Q: What does ωB97X-D3(BJ) give for the reactant complex of the gas-phase ligand exchange ScCp2Cl + Si2H6 → ScHCp2 + SiH3SiH2Cl (S = 0)?
A: The entropy at 298 K and 1 bar relative to the separated reactants is -176.2 J/(mol K), the Sc-Si distance (additional bond between the two reactants) is 3.31 Å, the Sc-Si Mayer bond order (additional bond between the two reactants) is 0.15 and the total Hirshfeld charge on the first reactant's atoms is -0.02 e.

Task: estimate the RPBE//rev-vdW-DF2 result for the dissociation of adsorbed HI into adsorbed H and I on the Si-terminated (112) surface of tetragonal WSi2 at an initial oxygen coverage of 14.5 atoms/nm² (supercell area of 1.24 nm²) (remark: not checked against measurements; the surface itself rearranges; the layer rearranges into a lower form than its reference; the layer has a lower arrangement that the search missed; may include a further rebuilding of the surface).
Answer: reaction energy (each species adsorbed separately) -0.66 eV

Q: What does HSE06 on r2SCAN geometries give for an O atom (bonded to 1 In and 2 Ga; 3.31 Å from the defect) at interstitial H (charge -1; as a hydroxyl; nearest metals Zn at 2.7 Å, Ga at 2.7 Å, Ga at 2.9 Å, In at 2.9 Å and Ga at 3.2 Å) in amorphous In-Ga-Zn-O (In:Ga:Zn = 1:3:2) (remark: such values missed their lab check; a learned potential made the glass; metals trap two of the electrons, and in HSE06 such forms are almost never as stable as charge +1)?
A: The quadrupole coupling C_Q of ¹⁷O is 5.27 MHz.

Q: What does r2SCAN+rVV10 give for a single In adatom at an A step (with a square microfacet) of Zn(0001) (remark: this method missed its lab check on barriers)?
A: The hopping barrier along the step's foot is 0.075 eV, the barrier for descending the step by a hop, from its upper edge is 0.138 eV and the barrier for descending the step by exchange, from its upper edge is 0.176 eV.

Task: estimate the ωB97M-V//ωB97X-D3(BJ) result for the ligand-exchange pathway from RhH2F4 + BH3 to RhH3F3 + BH2F in the gas phase (remark: not checked against measurements; a species has a lower, rearranged form; a species is a high-lying quartet, not what would really form).
Answer: reaction enthalpy at 298 K -296.2 kJ/mol, Gibbs energy of reaction at 100 °C and 1 bar -303.5 kJ/mol, Gibbs energy of reaction at 200 °C and 1 bar -305.1 kJ/mol, Gibbs energy of reaction at 300 °C and 1 bar -306.4 kJ/mol and Gibbs energy of reaction at 400 °C and 1 bar -307.6 kJ/mol

Task: estimate the PBEsol result for the band of the antisymmetric C-H stretch of CH3 bonded to C (4 modes per cell) at the reacting site before the step ZnEt* → Zn* + Et* (earlier: ZnEt2 dissociates at its bond to Et) on Ru(0001) (clean) (1.0 nm² surface cell) (remark: not checked against measurements).
Answer: infrared intensity (per cell, field normal to the surface) 9.1 km/mol

Task: estimate the HISS result for an O vacancy with added H near the interface of Al2O3 on GaN(0001) (1.1 Å into the amorphous Al2O3 from interface 2, the N face, (000-1), of GaN against Al2O3) (remark: one site in one model; one charge is only metastable; the passivant doesn't stay bonded at the defect; the defect moves or rebonds away from this site; includes a wider rearrangement of the stack; its depth differs with its charge; the same calculation in HSE06 missed its lab check).
Answer: transition level above valence band of GaN (+3/+2) 4.34 eV

Task: estimate the rev-vdW-DF2 result for (CH3)3CNH2* → CH3C(CH2)(CH3)NH2* + H* on Ir(111) with 2.5 nm⁻² of preadsorbed N,N'-dimethylacetamidinate (1.61 nm² cell, Me-amd: N,N'-dimethylacetamidinate) (remark: this method missed its lab check on clean surfaces' barriers; any barrier to entering the layer is left out).
Answer: energy of the transition state relative to the gas-phase reactant -0.23 eV

Q: What does LC-ωPBE-D3(BJ)/SMD//B3LYP-D4 give for aqueous-phase rupture of the Si-H bond of the Si model Si(SiH3)(OH)2-H by HF2⁻ accompanied by NH4⁺ (3 additional explicit water molecules, 1 M preassociated etchant, associative pathway) (remark: this method missed its lab check)?
A: The Gibbs energy of the reactant complex relative to the separated reactants (25 °C) is 18.5 kJ/mol, the Gibbs energy of the first transition state relative to the separated reactants (Si-F forms, 25 °C) is 50.2 kJ/mol, the Gibbs energy of the intermediate relative to the separated reactants (adduct, 25 °C) is 36.1 kJ/mol, the Gibbs energy of the second transition state relative to the separated reactants (Si-H breaks and 2 H transfers, 25 °C) is 70.0 kJ/mol and the Gibbs energy of the product complex relative to the separated reactants (25 °C) is -81.2 kJ/mol.

Q: What does r2SCAN molecular dynamics give for one impact of a neutral 25 eV Ar atom on Si(100)-(2×1), with one H on each dimer atom, after 3.4 exchanges per nm² of H for F (incident along the normal, on a line that passes 1.44 Å from F 1.5 Å above the top and 1.75 Å from Si at the top, slab at 0 K, depths below the host's highest atom, negative above it) (remark: one trajectory, not a mean)?
A: The gain in potential energy (at 1.2 fs) is -0.01 eV, the gain in potential energy (at 7.1 fs) is 0.09 eV, the gain in potential energy (at 13 fs) is 0.93 eV, the gain in potential energy (at 19 fs) is 3.25 eV, the gain in potential energy (at 25.4 fs) is 3.04 eV and the gain in potential energy (at 32.1 fs) is 2.45 eV.

Q: What does r2SCAN give for a Zn atom (bonded to 3 O; to 4 O without the defect; 2.76 Å from the defect) at an O vacancy (charge +2; the missing O was bonded to 4 Zn; nearest metals Zn at 2.1 Å, Zn at 2.6 Å, Zn at 2.8 Å, Zn at 2.9 Å and Ga at 3.5 Å) in amorphous In-Ga-Zn-O (In:Ga:Zn = 1:3:6) (remark: such values missed their lab check; a learned potential made the glass)?
A: The quadrupole coupling C_Q of ⁶⁷Zn is 53.3 MHz and the field-gradient asymmetry η is 0.41.

Task: estimate the HSE06 on r2SCAN geometries result for a Ga atom (bonded to 4 O; 2.33 Å from the defect) at interstitial H (charge -1; as a hydroxyl; nearest metals Ga at 2.3 Å, Ga at 2.4 Å, Ga at 2.4 Å, Zn at 2.7 Å and Ga at 3.1 Å) in amorphous Ga-Zn oxide (Ga:Zn = 5:1) (remark: such values missed their lab check; a learned potential made the glass; metals trap two of the electrons; includes a lasting rearrangement of the glass; the sign means little, as η is near 1).
Answer: quadrupole coupling C_Q of ⁷¹Ga -38.8 MHz

Task: estimate the DLPNO-CCSD(T)/CBS//B3LYP-D4 plus ωB97M-V/SMD solvation result for the aqueous cleavage of the Si-N bond of SiF3-N(SiH3)2 (a cluster model of silicon nitride) by OH⁻ (1 further explicit water, etchant at 1 mol/L, associative path) (remark: this method missed its lab check; with so few waters the separated reactants lie too high, so the etchant seems too reactive).
Answer: Gibbs energy of the reactant complex relative to the separated reactants (25 °C) 30.6 kJ/mol, Gibbs energy of the intermediate relative to the separated reactants (adduct, 25 °C) -103.9 kJ/mol, Gibbs energy of the second transition state relative to the separated reactants (Si-N breaks and 2 H transfers, 25 °C) -6.7 kJ/mol and Gibbs energy of the product complex relative to the separated reactants (25 °C) -121.2 kJ/mol

Task: estimate the DD-r2SCAN result for chromium replacing aluminum in zinc-blende AlAs (μ_tot(q = 0) = 3 μB, μ_tot(q = -1) = 4 μB) (remark: such barriers missed their lab check, and real ones can be far lower).
Answer: classical capture barrier from the configuration-coordinate curves (electron capture at charge 0) 1.94 eV, Marcus capture barrier (electron capture at charge 0) 1.27 eV and Marcus capture barrier (hole capture at charge -1) 1.28 eV

Q: What does r2SCAN on HSE06 geometries give for substitutional cobalt in diamond-cubic Ge (at the measured lattice, charge 0, spin 1/2, about C3v symmetry, nucleus: Ge with 1 Co at 2.35 Å and 3 Ge at 2.45 Å, 2.35 Å from the atom with the most spin) (remark: may be spin-contaminated; the isotropic part lacks core polarization)?
A: The isotropic ⁷³Ge hyperfine coupling a is -42.7 MHz and the axial ⁷³Ge hyperfine coupling b (A∥ = a + 2b) is -0.73 MHz.

Task: estimate the r2SCAN+rVV10 result for the band of the O-H stretch of hydrogen-bonded OH bonded to Si (one mode per cell) at the reacting site after the step O-H* + O-HfBr3* → (O)2HfBr2* + HBr (earlier: HfBr4 binds at O-H and loses Br as HBr) on a-SiO2 (4.1 OH/nm²) (1.5 nm² surface cell) (remark: such values missed their lab check in r2SCAN+rVV10; one small patch, and a learned potential made the glass; the product may have lower forms).
Answer: harmonic wavenumber 3569 cm-1 and harmonic wavenumber with D in place of H 2603 cm-1

Q: What does r2SCAN give for Mg-doped 3C-SiC (F-43m, 7.6×10²⁰ cm⁻³, 1.56% of C sites substituted) (regular array of uncharged dopant atoms, r2SCAN-optimized cell of the undoped host, site point group 3m) (remark: not checked against measurements; another form is close in energy, and other methods may prefer it)?
A: The linear lattice strain per dopant density is 3.83 Å³ and the calculated change in the band gap from the dopants' lattice strain alone is 0.006 eV.

Task: estimate the PBEsol on r2SCAN geometries result for Ti-for-W substitution in amorphous Ni55W45 (site average) (remark: not checked against measurements; a learned potential made the glass; only 1 site gave a value).
Answer: substitution energy (against bulk Ti and bulk W) -0.76 eV

Task: estimate the r2SCAN+rVV10 on rev-vdW-DF2 geometries result for an ordered monolayer of the thiol C10H5F17S (R-SH → RS* + H*, R = 1H,1H,2H,2H-perfluorodecyl, H* on a surface anion) on bare tetragonal SrTiO3(001), SrO-ended (surface density 2.2 molecules per nm², 2 in each cell) (remark: not checked against measurements).
Answer: reaction energy per molecule (from the uncoated surface and the gas, negative if favourable) -2.49 eV

Task: estimate the rev-vdW-DF2 result for Cl adatom on Al/Co-terminated CoAl(110) pre-dosed with CH3 at 6.6 nm⁻² (supercell area of 0.91 nm²) (remark: this method missed its lab check on clean surfaces).
Answer: adsorption energy (negative if bound) -3.16 eV and change in adsorption energy from the clean surface (positive if weaker) 0.66 eV

Q: What does ωB97M-V//ωB97X-D3(BJ) give for the reactant complex of the gas-phase abstraction Al(N(CH3)2)3 + F → Al(CH3NCH2)(N(CH3)2)2 + HF (doublet) (remark: not checked against measurements)?
A: The enthalpy at 298 K relative to the separated reactants is -409.6 kJ/mol.

Task: estimate the r2SCAN+rVV10 with PBEsol's Born charges and ε∞ result for the 8-formula-unit perovskite BaTiO3 cell containing 1 Ca in place of Ti and 1 vacant O site (0 K clamped monodomain response, lowest-energy atomic arrangement found, zero-stress geometry in P1, axes apc ≤ bpc ≤ cpc) (remark: this method missed its lab check; functionals give different space groups; the cell is polar, so this may be a frozen ferroelectric's response).
Answer: highest principal static permittivity 185

Q: What does DD-r2SCAN give for a magnesium–silicon defect pair (Mg_{Si}–Si_{N}) in beta-Si3N4 (nitrogen site having 3 silicon neighbours, mean distance 1.74 Å, excess of spin-up over spin-down worth 0 μB at charge +3 and 1 μB at charge +2) (remark: it has rearranged away from the named sites)?
A: The transition level above valence band (+3/+2) is 2.92 eV and the transition level below conduction band (+3/+2) is 4.03 eV.

Q: What does r2SCAN+rVV10 give for the reaction O-H* + O-Y(OH)2* → (O)2Y(OH)* + H2O (condensation; following O-H* + YCp3 → O-Y(C5H5)2* + CpH and then O-Y(C5H5)2* + H2O → O-Y(C5H5)(OH)* + CpH and then O-Y(C5H5)(OH)* + H2O → O-Y(OH)2* + CpH; the grafted Y is bonded to one O and two OH of the surface) on hydroxylated α-Al2O3(0001), with 15.3 bridging OH per nm² (cell area 1.37 nm²)?
A: The calculated gap of the thin slab with its surface states (before the step) is 4.67 eV, the calculated gap of the thin slab with its surface states (at the transition state) is 4.72 eV and the calculated gap of the thin slab with its surface states (after the step, with any gaseous product gone) is 4.62 eV.

Task: estimate the DD-PBE0 on HSE06 geometries result for manganese replacing lanthanum in hexagonal La2O3 (P-3m1) (charge 0, spin 2, about C1 symmetry, nucleus: O with 1 Mn at 1.93 Å and 4 La at 2.72 to 2.89 Å, 1.93 Å from the atom with the most spin).
Answer: isotropic ¹⁷O hyperfine coupling a -0.87 MHz, axial ¹⁷O hyperfine coupling b (A∥ = a + 2b) 3.09 MHz, quadrupole coupling eQVzz/h of ¹⁷O -3.43 MHz and net spin on the atom (in its Voronoi cell) 0.027 electrons

Task: estimate the r2SCAN result for a tin–zinc defect pair (Sn_{Ga}–Zn_{Ga}) in beta-Ga2O3 (C2/m) (charge 0, on the Ga site with 6 O at 1.94 to 2.07 Å, atom: O with 1 Ga at 1.83 Å, 1 Sn at 1.99 Å and 1 Zn at 2.06 Å, 2.0 Å from the defect).
Answer: Bader charge of O (ground state) -1.29 e and change in the Bader charge of O (from the perfect crystal) 0.01 e

Q: What does one-shot HSE06 on r2SCAN+rVV10 orbitals and geometries give for a freestanding (001)-oriented monoclinic Hf0.5Zr0.5O2 (P21/c) thin film with a thickness of 6 cation layers (Hf and Zr in alternate planes, 2×1 cell, bare, doped with 1 La for Hf and 1 interstitial H per 53 Å² cell, dopants in the second cation layer at the face with the lower vacuum level before doping) (remark: not checked against measurements; includes a move of the H to the surface; the k-mesh can miss a band edge)?
A: The ionisation energy (face with the higher vacuum level before doping) is 8.82 eV, the ionisation energy (face with the lower vacuum level before doping) is 8.05 eV, the electron affinity (face with the higher vacuum level before doping) is 3.25 eV, the electron affinity (face with the lower vacuum level before doping) is 2.47 eV and the calculated band gap (counting any surface states) is 5.57 eV.

Q: What does r2SCAN on r2SCAN+rVV10 geometries give for an unsupported (100) nanosheet comprising 6 cationic layers of orthorhombic Pbcn-Hf0.5Zr0.5O2 (indices in the a, b, c = 4.9, 5.7, 5.2 Å setting, Hf/Zr alternating plane by plane, after adsorption of 1 HF per side per 30 Å² cell) (remark: not checked against measurements)?
A: The surface energy (mean of both faces, relative to the crystal and free HF at 0 K) is 0.62 J/m², the energy relative to the bulk monoclinic (P21/c) phase and free HF at 0 K is 299.7 meV per cation and the energy of the crystal that it was cut from relative to the bulk monoclinic (P21/c) phase is 107.4 meV per cation.

Q: What does PBEsol give for a single Re adatom on uncoated MgO(100) (adsorbed without reacting with the surface) (remark: the same calculation in r2SCAN+rVV10 missed its lab check)?
A: The binding energy against the free atom (positive if bound) is 1.24 eV.

Task: estimate the G0W0@ωB97X-D3(BJ)//ωB97X-D3(BJ) result for gaseous Me2C=CH2 (name: isobutene) (remark: not checked against measurements).
Answer: binding energy of occupied level 9 (counted from the highest, with levels of like energy grouped) 22.2 eV, binding energy of occupied level 10 (counted from the highest, with levels of like energy grouped) 22.7 eV and binding energy of occupied level 11 (counted from the highest, with levels of like energy grouped) 25.6 eV

Task: estimate the r2SCAN result for an O atom (bonded to 1 In and 2 Zn; 3.01 Å from the defect) at an O vacancy holding one H (charge +1; as H on metal; the missing O was bonded to 1 In, 1 Ga and 2 Zn; nearest metals Ga at 1.8 Å, Zn at 2.0 Å, In at 2.5 Å, Zn at 2.6 Å and Ga at 3.2 Å) in amorphous In-Ga-Zn oxide (In:Ga:Zn = 1:1:4) (remark: such values missed their lab check; a learned potential made the glass).
Answer: quadrupole coupling C_Q of ¹⁷O 5.65 MHz and field-gradient asymmetry η 0.61

Task: estimate the r2SCAN with semicore states result for an O atom (bonded to 3 Ga and 1 Zn at 1.85 to 2.20 Å) in amorphous In-Ga-Zn-O (In:Ga:Zn = 1:4:1) (non-defective cell, melt-quench realization 5) (remark: such values missed their lab check; a learned potential made the glass).
Answer: quadrupole coupling C_Q of ¹⁷O 3.94 MHz